Simulation summary

Formula & Symmetry & Method & Remark & Formation energy [eV/atom] \\
\hline
Cr5Na7O12 & C2/m & PBE+U & - & -2.1 \\
MnFe3Ni12 & P4/mmm & SevenNet-0 (machine-learned potential) & - & 0.0 \\
C3HfNb4 & P63/mmc & revPBE & doubtful: it includes the strain energy of another functional's geometry & -0.5 \\
monoclinic potassium hexachlorotellurate(IV) & - & GGA-PBE & doubtful: it includes the strain energy of another functional's geometry & -1.3 \\